First-principles data

Cu [Fm-3m], fluorine interstitial migration, at the highest-energy saddle point for 3D diffusion, F coordinated by 4 Cu / DFT (r2SCAN) / shortest F-Cu distance 1.92 Å / distance of F from the nearest ideal Cu site 1.47 Å / length of F's hop 1.55 Å